Calculated properties

According to RPBE, N trapped at a vacancy in Co (Fm-3m) (ferromagnetic, vacancies in equilibrium, under 1 bar each of NH3 and H2, if no compound forms) (remark: not checked against measurements) has a log10 of the equilibrium concentration of dissolved N in atoms per host atom at 100 °C of -31.8, a log10 of the equilibrium concentration of dissolved N in atoms per host atom at 400 °C of -16.7 and a log10 of the equilibrium concentration of dissolved N in atoms per host atom at 800 °C of -9.5.